Calculated properties

DD-PBE0 run on amorphous indium tin zinc oxide (In:Sn:Zn = 3:1:2 in atomic ratio) with interstitial hydrogen (remark: a learned potential made the glass; not checked against measurements) finished: standard deviation over sites of the lowest single-hop barrier (charge +1, the proton moves to another O) = 0.21 eV
HISS run on F at an interstitial site in amorphous In-Zn oxide (In:Zn = 1:2 at. ratio) (remark: a learned potential made the glass; not checked against measurements; a lower hop is often missed; one hop doesn't show how mobile it is) finished: standard deviation over sites of the lowest single-hop barrier (charge -1, F moves to another place) = 0.43 eV
HSE06 (relaxed in HSE06) run on O at an interstitial site in amorphous In-Ga oxide (In:Ga = 1:2 at. ratio) (remark: a learned potential made the glass; not checked against measurements; it may sooner change its charge at most sites; a lower hop is often missed) finished: standard deviation over sites of the lowest single-hop barrier (charge 0, the O-O bond passes to another pair of O) = 0.20 eV
HISS run on O interstitial defect in a low-density amorphous InGaZnO4 network (4.75 g cm⁻³) (remark: a learned potential made the glass; not checked against measurements; it may sooner change its charge at most sites; a lower hop is often missed) finished: standard deviation over sites of the lowest single-hop barrier (charge 0, the O-O bond passes to another pair of O) = 0.18 eV
DD-PBE0 run on chlorine substituting for oxygen in amorphous indium gallium oxide with In:Ga = 3:1 (remark: a learned potential made the glass; not checked against measurements; a lower hop is often missed; one hop doesn't show how mobile it is) finished: standard deviation over sites of the lowest single-hop barrier (charge +1, Cl moves to another place) = 0.50 eV
r2SCAN meta-GGA run on hydrogen-occupied oxygen vacancy (one H) in a-In-Ga-Sn-O, metal atomic ratio In:Ga:Sn = 1:1:1 (remark: a learned potential made the glass; not checked against measurements; in r2SCAN it would probably ionise first at some sites) finished: standard deviation over sites of the lowest single-hop barrier (charge +1, from H on metal to a hydroxyl) = 0.49 eV
HSE06 (relaxed in HSE06) run on amorphous indium gallium zinc oxide (In:Ga:Zn = 2:1:2 in atomic ratio) with interstitial oxygen (remark: a learned potential made the glass; not checked against measurements; it may sooner change its charge at most sites; a lower hop is often missed) finished: standard deviation over sites of the lowest single-hop barrier (charge 0, the O-O bond passes to another pair of O) = 0.17 eV
HSE06 (relaxed in HSE06) run on H at an interstitial site in amorphous Ga-Sn oxide (Ga:Sn = 1:1 at. ratio) (remark: a learned potential made the glass; not checked against measurements; in r2SCAN it would probably ionise first at some sites) finished: standard deviation over sites of the lowest single-hop barrier (charge -1, H moves among the metals) = 0.62 eV
HSE06 hybrid DFT run on amorphous indium gallium zinc oxide (In:Ga:Zn = 5:1:6 in atomic ratio) with interstitial fluorine (remark: a learned potential made the glass; not checked against measurements; a lower hop is often missed; one hop doesn't show how mobile it is) finished: standard deviation over sites of the lowest single-hop barrier (charge -1, F moves to another place) = 0.49 eV
HSE06 (relaxed in HSE06) run on chlorine substituting for oxygen in amorphous indium zinc oxide with In:Zn = 1:3 (remark: a learned potential made the glass; not checked against measurements; a lower hop is often missed; one hop doesn't show how mobile it is) finished: standard deviation over sites of the lowest single-hop barrier (charge +1, Cl moves to another place) = 0.84 eV
HSE06 (relaxed in HSE06) run on H at an interstitial site in amorphous In-Mg oxide (In:Mg = 5:1 at. ratio) (remark: a learned potential made the glass; not checked against measurements) finished: standard deviation over sites of the lowest single-hop barrier (charge +1, the proton moves to another O) = 0.17 eV
HSE06 (relaxed in HSE06) run on an O vacancy holding one H in amorphous In-Ga-Zn oxide (In:Ga:Zn = 1:1:4) (remark: a learned potential made the glass; not checked against measurements) finished: standard deviation over sites of the lowest single-hop barrier (charge +1, from H on metal to a hydroxyl) = 0.22 eV
r2SCAN meta-GGA run on chlorine substituting for oxygen in amorphous indium zinc oxide with In:Zn = 1:5 (remark: a learned potential made the glass; not checked against measurements; a lower hop is often missed; one hop doesn't show how mobile it is; the sites that gave a value needn't be typical) finished: standard deviation over sites of the lowest single-hop barrier (charge +1, Cl moves to another place) = 0.77 eV
r2SCAN meta-GGA run on H at an interstitial site in amorphous In-Sc oxide (In:Sc = 5:1 at. ratio) (remark: a learned potential made the glass; not checked against measurements; in r2SCAN it would probably ionise first at some sites) finished: standard deviation over sites of the lowest single-hop barrier (charge -1, H moves among the metals) = 0.36 eV
HSE06 (relaxed in HSE06) run on amorphous indium gallium zinc oxide (In:Ga:Zn = 2:3:1 in atomic ratio) with interstitial fluorine (remark: a learned potential made the glass; not checked against measurements; a lower hop is often missed; one hop doesn't show how mobile it is) finished: standard deviation over sites of the lowest single-hop barrier (charge -1, F moves to another place) = 0.38 eV
DD-PBE0 run on Cl on O's site in amorphous In-Ga-Zn oxide (In:Ga:Zn = 1:4:1) (remark: a learned potential made the glass; not checked against measurements; a lower hop is often missed; one hop doesn't show how mobile it is) finished: standard deviation over sites of the lowest single-hop barrier (charge +1, Cl moves to another place) = 0.37 eV
HISS run on V_O in a-In-Ga-Zn-O (In:Ga:Zn = 4:2:3) (remark: a learned potential made the glass; not checked against measurements) finished: standard deviation over sites of the lowest single-hop barrier (charge +2, the vacancy moves) = 0.27 eV
HSE06 hybrid DFT run on interstitial fluorine in amorphous Ga2O3 (remark: a learned potential made the glass; not checked against measurements; a lower hop is often missed; one hop doesn't show how mobile it is) finished: standard deviation over sites of the lowest single-hop barrier (charge -1, F moves to another place) = 0.46 eV
HSE06 (relaxed in HSE06) run on amorphous indium gallium zinc oxide (In:Ga:Zn = 3:2:1 in atomic ratio) with interstitial oxygen (remark: a learned potential made the glass; not checked against measurements; it may sooner change its charge at some sites; a lower hop is often missed) finished: standard deviation over sites of the lowest single-hop barrier (charge -2, the spare oxide ion moves on) = 0.21 eV
DD-PBE0 run on Cl at an interstitial site in amorphous Ga-Zn oxide (Ga:Zn = 1:1 at. ratio) (remark: a learned potential made the glass; not checked against measurements; a lower hop is often missed; one hop doesn't show how mobile it is) finished: standard deviation over sites of the lowest single-hop barrier (charge -1, Cl moves to another place) = 0.68 eV
DD-PBE0 run on interstitial H in amorphous In-Sn oxide (In:Sn = 9:1) (remark: a learned potential made the glass; not checked against measurements) finished: standard deviation over sites of the lowest single-hop barrier (charge +1, the proton moves to another O) = 0.23 eV